Computed values

bismuth vanadate (space group P3$_2$21) by DFT (PBE) → energy of formation -1.96 eV per atom
NaPd (space group P-6m2) by r2SCAN meta-GGA → energy of formation -0.06 eV per atom
TaIrGa (space group P63/mmc) by DFT (PBE) → energy of formation -0.46 eV per atom
Bi$_2$Ge$_7$Te$_{10}$ (space group R3m) by r2SCAN+rVV10 → energy of formation -0.08 eV per atom